First-principles data

Task: estimate the MN15-L result for CaMgSe$_{2}$ (space group P4/mmm, #123).
Answer: hole effective mass (harmonic mean over directions) 0.438 mₑ

Task: estimate the r²SCAN result for MgCdZn$_{3}$S$_{5}$ (space group R3m, #160).
Answer: hole effective mass (harmonic mean over directions) 0.607 mₑ, Voigt–Reuss–Hill shear modulus 26.48 GPa, aggregate Young's modulus Y (VRH) 70.47 GPa, elastic constant C$_{11}$ 105.5 GPa and elastic constant C$_{12}$ 52.86 GPa

Q: What does PBEsol give for Rb2BeCdAs2 (space group P-4m2)?
A: The hole effective mass (harmonic mean over directions) is 0.372 mₑ.

Q: What does r²SCAN give for Sn$_{3}$Si$_{11}$ (space group R3m, #160) (remark: doubtful: the gap is so narrow that the bands may be inverted)?
A: The hole effective mass (harmonic mean over directions) is 0.183 mₑ.

Task: estimate the r²SCAN result for SrCaSi (space group P4$_{2}$/mmc, #131).
Answer: hole effective mass (harmonic mean over directions) 0.633 mₑ

Task: estimate the SCAN result for CuAlSTe (space group I2$_{1}$2$_{1}$2$_{1}$, #24) (remark: doubtful).
Answer: hole effective mass (harmonic mean over directions) 0.391 mₑ

Q: What does r2SCAN+D3(BJ)-ATM give for Ba$_{3}$In$_{4}$O$_{9}$ (space group R3, #146) (remark: doubtful)?
A: The hole effective mass (harmonic mean over directions) is 1.655 mₑ.

Task: estimate the AK13 result for ZrSn$_{2}$N$_{4}$ (space group R3m, #160).
Answer: hole effective mass (harmonic mean over directions) 1.531 mₑ

Q: What does vdW-DF3-opt2 give for Li$_{3}$SbSeS$_{3}$ (space group Cm, #8) (remark: doubtful)?
A: The hole effective mass (harmonic mean over directions) is 0.759 mₑ.

Task: estimate the PBEsol result for ScGaO$_{3}$ (space group R32, #155) (remark: doubtful).
Answer: hole effective mass (harmonic mean over directions) 1.376 mₑ

Task: estimate the r²SCAN result for CsRb3O4 (space group C2) (remark: doubtful).
Answer: hole effective mass (harmonic mean over directions) 7.158 mₑ

Q: What does r²SCAN give for Cs$_{2}$TaSI$_{5}$ (space group I4mm, #107)?
A: The hole effective mass (harmonic mean over directions) is 0.912 mₑ.